First-principles data

At the r2SCAN level, UCe2Sr3N6 [C2/m, #12] shows an abs(m_spin) on Ce (SOC) of 0.45 μB and an abs(m_spin) on U (SOC) of 0.82 μB.
According to r2SCAN, C4H6F4Li2N2O11S4 [P-1, #2] has a r2SCAN band gap before spin-orbit correction of 3.91 eV.
At the r2SCAN level, ZnMg2Sr [Cmcm, #63] shows a density of electronic states at εF of 0.54 per eV per atom.
At the r²SCAN+rVV10 level, K3Sc2PaTe6 [C2/m] shows an avg. Bader vol. (K) of 22.0 Å3, an avg. Bader vol. (Sc) of 12.5 Å3, an avg. Bader vol. (Pa) of 23.9 Å3 and an avg. Bader vol. (Te) of 47.5 Å3.